Calculations on Sn2NiF6 in P-3 with r2SCAN+U+rVV10 yield an effective mass of holes in the a–b plane of 15 mₑ and a hole effective mass along c of 2.0 mₑ.